Simulation summary

orthorhombic Eu$_2$SiO$_4$ (europium(II) orthosilicate) in C222$_1$ by r2SCAN+U, with Eu²⁺ and U = 5 eV → lowest-lying empty 4f level position calculated with r2SCAN + Hubbard U 12.4 eV, position of the highest occupied 4f level (r2SCAN+U) 2.4 eV
cubic FeCo$_4$Al$_3$ in Im-3m by PBE → ρ 6.69 g/cm^3, ΔE vs. competing phases 21 meV/atom, cohesive energy 4.87 eV/atom, DOS at the Fermi level 0.43 per eV per atom
orthorhombic KBF$_4$ (potassium fluoborate) in Pnma by r2SCAN → formation energy -3.23 eV/atom; vs experimental value: formation enthalpy -1887 kJ/mol (single crystal, 298 K, reaction calorimetry)
rhombohedral CsGeBr3 in R3m by an optimally tuned hybrid (PBE-based) → SR exact-exchange weight from optimal tuning 41.3 %, spread of the WF selected for tuning 1.93 Å²
monoclinic Cs$_2$LiAg$_3$Cl$_6$ in C2 by HSE06 → calculated band gap 3.94 eV
tetragonal AgMoF$_4$ in I4$_1$md by r2SCAN+U → calculated lowest direct bandgap 2.52 eV
triclinic Al$_2$Se$_3$ (aluminium selenide) in P1 by HSEsol → net magnetization 0.00 μB/atom
monoclinic KB$_2$PO$_6$ in P2$_1$ by r2SCAN → formation energy -2.47 eV/atom
orthorhombic CaPdPb in Pnma by PBE → ρ 8.00 g/cm^3, ΔE vs. competing phases -39 meV/atom, cohesive energy 3.47 eV/atom, DOS at the Fermi level 0.46 per eV per atom
triclinic CsMnAu$_5$Zn$_2$ in P1 by r2SCAN → net magnetization 0.49 μB/atom
rhombohedral Ba$_3$LaAs$_3$ in R3c by r2SCAN → r2SCAN electronic dielectric constant 9.83
orthorhombic LaGdSb$_4$ in Cmc2$_1$ by r2SCAN → formation energy -0.95 eV/atom
KB3F9(BF4) in R3 by r2SCAN → formation energy -3.06 eV/atom
rhombohedral Rb$_2$Pt$_3$Au$_2$ in R-3m by r2SCAN → atomic volume 25.5 Å^3/atom
orthorhombic AgFeTiS$_4$ in Imma by r2SCAN → max. atomic moment 3.68 Bohr magnetons, spontaneous magnetization 0.00 T, ferromagnetic stabilization energy relative to the lowest competing magnetic order -104 meV per magnetic atom
monoclinic LiFeSiO$_4$ in Pc by r2SCAN+U → max. atomic moment 3.84 Bohr magnetons, spontaneous magnetization 0.00 T, ferromagnetic stabilization energy relative to the lowest competing magnetic order -2 meV per magnetic atom
Tl2MoCl5 in I4/mcm by r2SCAN+U+rVV10 → net magnetization 0.00 μB/atom
Cs3TlSn4 in Ama2 by PBE → atomic volume 50.1 Å^3/atom
orthorhombic CrVMoO$_6$ in Cmmm by r2SCAN+U → formation energy -2.25 eV/atom
orthorhombic V$_2$FeSi in Ama2 by r2SCAN → Fermi-level spin polarization magnitude 13 %
orthorhombic Na$_2$CoS$_2$ in Ibam by r2SCAN+rVV10 → ρ 2.83 g/cm^3, ΔE vs. competing phases 3 meV/atom, cohesive energy 3.65 eV/atom
tetragonal BaBiSe$_2$F in P4/nmm by HSE06 → calculated lowest direct bandgap 1.05 eV
orthorhombic IrSeI in Pmmn by r2SCAN+rVV10 → formation energy -0.23 eV/atom
monoclinic KSb$_5$O$_{12}$ in Cm by r2SCAN → atomic volume 15.2 Å^3/atom
orthorhombic ScIrS$_3$ in Pnma by r2SCAN → net magnetization 0.00 μB/atom
monoclinic KMgVO$_4$ (potassium magnesium orthovanadate) in Cc by r2SCAN+rVV10 → net magnetization 0.00 μB/atom
orthorhombic K$_2$ZnO$_2$ in Ibam by PBE → net magnetization 0.00 μB/atom
tetragonal Co$_2$(AsO$_4$)F in I4$_1$/amd by r2SCAN → atomic volume 12.2 Å^3/atom
monoclinic SrOsSiO$_5$ in C2/c by r2SCAN → ρ 6.45 g/cm^3, ΔE vs. competing phases 46 meV/atom, cohesive energy 5.99 eV/atom
Sr2Mn2BiAs3 in Pm by r2SCAN → atomic volume 25.1 Å^3/atom
tetragonal TaOCl$_3$ in P4$_2$/mnm by r2SCAN+rVV10 → G 18 GPa, tensile modulus 44 GPa
orthorhombic RbCu$_2$Br$_3$ in Cmcm by HSEsol → calculated lowest direct bandgap 3.25 eV, ρ 4.51 g/cm^3, ΔE vs. competing phases -9 meV/atom